First-principles data

Calculations on the reaction H(g) + Cl* → HCl(g) (abstraction by a radical) at a surface Si atom that is rebonded to a step on Si(001)-(2×1):Cl with rebonded SB steps (4.73 nm² cell) with transition-state theory on HSE06-D3(BJ)//r2SCAN+rVV10 with a ωB97M-V cluster correction (remark: r2SCAN+rVV10 missed its lab check on barriers) yield a log10 of the rate of crossing the barrier in s⁻¹ (from the gas at 1 Torr, per free site, 400 °C) of 1.9, a log10 of the rate of crossing the barrier in s⁻¹ (from the gas at 1 Torr, per free site, 600 °C) of 2.8, a log10 of the rate of crossing the barrier in s⁻¹ (from the gas at 1 Torr, per free site, 800 °C) of 3.5 and a log10 of the rate of crossing the barrier in s⁻¹ (from the gas at 1 Torr, per free site, 1000 °C) of 3.9.
With r2SCAN+rVV10, we obtain for the band of the bend of OH bonded to two Hf (the higher in wavenumber of 2 such; one mode per cell) at the reacting site after the step Hf-O-H* + HfCl4 → Hf-O-HfCl3* + HCl (earlier: HfCl4 binds at O-H and loses Cl as HCl, then H2O replaces the grafted group's Cl with OH, releasing HCl (three times)) on hydroxylated (101) face of α-cristobalite SiO2 with 4.9 OH nm⁻² present as single silanols (1.6 nm² cell) (remark: such values missed their lab check in r2SCAN+rVV10; the product may have lower forms) a harmonic wavenumber of 791 cm-1.
With r²SCAN, we obtain for Hf0.5Zr0.5O2 (Pca2₁) doped with Te at 3.12% of the cation sublattice (stress-free, one quasi-random Zr16Hf15TeO64 cell, uniform polarization reversal through the tetragonal structure) (remark: not checked against measurements) a switching barrier of 66.9 meV per formula unit, an energy of the reversed state relative to the start, with the dopants left in place of 0.6 meV per formula unit and a spontaneous polarization (half the charge switched along c) of 49.9 μC/cm².
With PBE0-D3(BJ)//ωB97X-D3(BJ), we obtain for the gas-phase dissociative ionization e⁻ + GaH2Ph → GaH2⁺ + Ph + 2 e⁻ (remark: not checked against measurements) a thermochemical threshold energy at 0 K of 10.64 eV.
Calculations on TiN (space group Fm-3m, No. 225) (in compression along [111], other stresses relaxed) with PBEsol (remark: not checked against measurements) yield an ideal compressive strength (first peak of the true stress) of 69.8 GPa and an engineering compressive strain at the peak stress of 19.1 %.
Calculations on an unsupported nanowire of diameter 0.75 nm with its axis along [111], made of RhSi (space group P213, No. 198) (28 atoms per repeat, as Rh14Si14) with RPBE on rescaled r2SCAN geometries (remark: partly reconstructed from the ideal cut) yield a density of states at the Fermi level (broadened, with the Fermi level inside its gap) of 0.124 states/(eV atom).
Calculations on magnesium-doped Hf0.5Zr0.5O2, monoclinic P21/c polymorph, 6.25% cation-site substitution, 3.12% of O sites vacant as compensation (clamped to the polar phase's (001) plane at 0% biaxial strain, in its own lowest orientation, one quasi-random Hf15Zr15Mg2O62 cell) with r2SCAN+rVV10 yield an effective coordination number of O of 3.4 and a mean bond length of O of 2.126 Å.
Calculations on an In atom (neighbours O at 2.09, 2.10, 2.12, 2.16 and 2.20 Å; nearest metal Zn at 3.01 Å; 4.8 Å from the defect) at an O vacancy (charge +1; the missing O was bonded to 2 Ga and 1 Zn; nearest metals Ga at 1.6 Å, Ga at 1.9 Å, Zn at 2.1 Å, Zn at 3.0 Å and In at 3.2 Å) in a-In–Ga–Zn–O with cation ratio In:Ga:Zn = 2:1:2 with LAK on r2SCAN geometries (remark: not checked against measurements; a learned potential made the glass; the isotropic part lacks core polarization; this form is never the stable one in HSE06) yield an isotropic ¹¹⁵In hyperfine coupling of 50.8 MHz, a principal ¹¹⁵In hyperfine value (smallest in size) of 47.5 MHz, a principal ¹¹⁵In hyperfine value (middle in size) of 48.0 MHz and a principal ¹¹⁵In hyperfine value (largest in size) of 56.8 MHz.
With RPBE//r2SCAN+rVV10, we obtain for the reaction Al(C2H5)* + F* + Zn(C2H5)2(g) → Al(C2H5)2* + ZnF(C2H5)(g) at a top Al atom (originally bonded to 3 F and 3 O) on fluorinated α-Al2O3(0001), θ(F) = 10.2 nm⁻² (in a rebuilt form of the surface, 1.37 nm² cell) (remark: not checked against measurements; a state may be metastable; the starting site has a lower form; the surface has many rebuilt forms, and lower ones may exist) a reaction energy of the ligand's uptake of 1.80 eV.
Calculations on I loss from SiCl2I2* to give SiCl2I* and I* on the Si-terminated (10-11) facet of hexagonal-phase MoSi2 with optB88-vdW//rev-vdW-DF2 (remark: the same calculation in rev-vdW-DF2 missed its lab check; the surface itself rearranges) yield an activation barrier from the adsorbed reactant of 0.47 eV and an energy of the transition state relative to the gas-phase reactant of -0.30 eV.
Calculations on an In atom (bonded to 4 O; 3.07 Å from the defect) at an O vacancy holding one H (charge +1; as H on metal; the missing O was bonded to 2 In, 1 Ga and 1 Zn; nearest metals Ga at 1.8 Å, Zn at 2.0 Å, In at 2.5 Å, In at 3.1 Å and In at 3.7 Å) in amorphous InGaZnO4 with a low mass density of 5.24 g cm⁻³ with HSE06 on r2SCAN geometries (remark: such values missed their lab check, which had only other elements; a learned potential made the glass) yield a quadrupole coupling C_Q of ¹¹⁵In of -187 MHz.
With HSE06 on r2SCAN+rVV10 geometries, we obtain for a freestanding HfO2 membrane with (011) faces and 8 cation layers, derived from the polar oIII polymorph (Pca2_1) (polar axis c, with 1 × (Cl⁻ added on the positive face and H⁺ added on the negative face) per 37 Å² cell) (remark: not checked against measurements; sensitive to the arrangement of H; the k-mesh can miss a band edge) an ionisation energy (polarization's positive face) of 9.07 eV, an ionisation energy (polarization's negative face) of 6.18 eV, an electron affinity (polarization's positive face) of 4.19 eV, an electron affinity (polarization's negative face) of 1.31 eV and a calculated band gap (counting any surface states) of 4.87 eV.